Simulation summary

SnGe3C4 (Pm), Ga substituting for Ge (site 1 of 3), 1 in 12 by DFT-PBE -> unit cell dimension a 5.774 Å, lattice parameter b 3.335 Å, unit cell dimension c 6.028 Å, average distance from the dopant site to its 3 nearest neighbors 2.061 Å, lattice volume change on a per-atom basis 0.187 %
HfZrVRe3 (P63mc) by SevenNet-l3i5 (machine-learned potential) -> G$_{Hill}$ 9.97 GPa, polycrystalline Young's modulus (Hill) 29.49 GPa, highest Γ-point phonon frequency of the simulation cell 329.8 1/cm, ΔE$_{mix}$ vs. P63/mmc Hf$_2$VRe$_3$ and P63/mmc Zr$_2$VRe$_3$ -1.118 meV per atom, Voigt-Reuss-Hill Poisson ratio ν$_{VRH}$ 0.479
HfCoIrSi2 (Cmme), (110) surface, 9.5 Å film by DFT-PBEsol -> mean nearest-neighbour (NN) spacing 2.348 Å, slab thickness d between the centres of the outermost atoms 8.364 Å, minimum nearest-neighbour distance 2.171 Å
cubic IrCoAl$_2$(110) surface (Fm$\bar{3}$m), t$_{film}$ = 12.4 Å by DFT (LDA) -> calculated E$_{gap}$ 0.00 eV
CdZn3O4 (Pm), Mg substituting for Zn (site 1 of 3), 1 in 12 by DFT (r2SCAN) -> unit cell dimension a 5.370 Å, lattice parameter b 3.305 Å, unit cell dimension c 5.821 Å, average distance from the dopant site to its 4 nearest neighbors 1.984 Å, lattice volume change on a per-atom basis -0.032 %
triclinic ordered Ga$_{0.5}$Al$_{0.5}$N (P1) by LAK -> calculated maximum gap around the Fermi energy 3.970 eV, calculated E$_{gap}$ (HOMO-LUMO) 3.970 eV
cubic Cs$_2$AgBiF$_6$ (Fm$\bar{3}$m) by PBE0 -> calculated maximum gap around the Fermi energy 4.842 eV, calculated E$_{gap}$ (HOMO-LUMO) 4.842 eV
trigonal ordered GaP$_{0.5}$As$_{0.5}$(11$\bar{2}$0) surface (P3m1), t$_{film}$ = 3.9 Å by DFT-PBEsol -> ionization energy 5.66 eV